At the DFT-r2SCAN level, an O atom (bonded to 1 Ga and 2 Zn; 2.29 Å from the defect) at interstitial H (charge +1; as a hydroxyl; nearest metals Zn at 2.3 Å, Ga at 2.4 Å, Zn at 2.8 Å, Zn at 2.9 Å and Zn at 3.1 Å) in a-InGaZnO<sub>4</sub> at a low density of 5.53 g/cm³ (remark: not checked against measurements; a learned potential made the glass; without the cell's charged background, about 0.2 eV higher per unit of positive charge; with the core hole its sign may differ) shows an O 1s BE shift (initial state only) vs. mean O BE of the defect-free film of -0.04 eV and an O 1s BE shift (initial state only, same atom, defective minus pristine) of 0.25 eV.